{"compound": "CH₃CCHCCH₂* → CH₂CCHC* + CH₃* on Co/Si-terminated CoSi₂(110)", "method": "harmonic transition-state theory on RPBE//rev-vdW-DF2", "log10 k_f(200 °C) in s⁻¹": -4.9, "log10 k_f(300 °C) in s⁻¹": -1.7, "log10 k_f(400 °C) in s⁻¹": 0.6, "log10 of the reverse rate coefficient in s⁻¹ per surface site at 300 °C, for unit coverages of the reacting species": 4.9}
{"compound": "InP (F-43m) at a substitutional Sb doping level of 3.1×10²⁰ cm⁻³ (P-site dopant fraction x = 1.56%)", "system": "periodically arranged neutral impurities, cell dimensions from r2SCAN+rVV10 for the undoped crystal, no spin-orbit interaction", "method": "TASK on r²SCAN geometries", "remark": "the same calculation in HSE06 missed its lab check", "calculated ΔE_g on doping (host-like band edges) [eV]": -0.032}
{"compound": "H₃PO₄-assisted hydrolysis of the Si–N bond in the silicon nitride cluster model SiF₃-NHSiF₃ in aqueous solution", "system": "with 3 extra explicit water molecules and 1 M etchant, via an associative route", "method": "r²SCAN-D4/SMD//B3LYP-D4", "remark": "this method missed its lab check; ωB97M-V's Si-N barriers are far below those from measured etch rates", "Gibbs free energy barrier at 25 °C (largest rise from the reactants or any preceding minimum) [kJ/mol]": 38.5, "log10 of the reaction rate per bond in 1/s from the Eyring equation at 25 °C with 1 M etchant": 6.1}
{"compound": "3C-SiC", "space_group": "F-43m", "system": "Pt on Si's site, 3C polytype, charge -1, spin 3/2, about Td symmetry", "method": "HSE06", "total spin population on the C atoms [electrons]": 1.53, "total spin population on the Pt atoms [electrons]": 0.92, "total spin population on the Si atoms [electrons]": 0.54}
{"compound": "NbSi₂", "space_group": "P6₂22, hexagonal", "system": "Ru impurity, element-rich limits at μ_i = μ_i(pure element) or where a vacancy formation energy reaches zero, other compounds neglected", "method": "PBEsol on r²SCAN geometries", "remark": "not checked against measurements", "equilibrium activation energy for diffusion by the interstitial mechanism, relative to its most stable site (Nb-rich limit) [eV]": 3.59, "equilibrium activation energy for diffusion by the interstitial mechanism, relative to its most stable site (Si-rich limit) [eV]": 5.57}
{"compound": "O solute at the Ir Σ5(310)[001] STGB (fcc)", "system": "interstitial solute, areal density 1.07 nm⁻²", "method": "r²SCAN + Landauer transport", "remark": "this method missed its lab check on pure metals' clean boundaries; may not be converged", "impurity-induced excess boundary resistance (resistance × area) [fΩ m²]": -0.041}
{"compound": "non-crystalline In–Ga–Zn oxide with [In]:[Ga]:[Zn] = 1:3:2", "system": "nearest metal to an H on metal at interstitial H (charge -1)", "method": "LAK ΔSCF on r²SCAN geometries", "remark": "not checked against measurements; a learned potential made the glass; without the cell's charged background, about 0.2 eV higher per unit of positive charge; some sites include a lasting rearrangement of the glass; most sites probably have a lower form", "In 3d binding energy minus its mean value in the defect-free film (minimum over 5 In sites) [eV]": -0.57, "XPS binding-energy shift of In 3d from the indium average in the defect-free film (highest value among 5 sites where the probed atom is In) [eV]": 0.21}
{"compound": "interstitial O atom near the interface of Al₂O₃ with Al₀.₂₅Ga₀.₇₅N(0001)", "system": "5.9 Å into the Al0.25Ga0.75N from interface 1, the Ga face, (0001), of Al0.25Ga0.75N against Al2O3, bonded to 1 Al + 3 Ga at charge +2, bonded to 1 Al + 2 Ga at charge -2", "method": "r2SCAN", "remark": "one site in one model; a metastable level in HSE06; includes a wider rearrangement of the stack; the defect moves or rebonds away from this site; the same calculation in HSE06 missed its lab check", "energy of the +2/+1 transition level relative to the valence-band edge of Al₀.₂₅Ga₀.₇₅N [eV]": 1.08, "energy of the +1/0 transition level relative to the valence-band edge of Al₀.₂₅Ga₀.₇₅N [eV]": 1.09}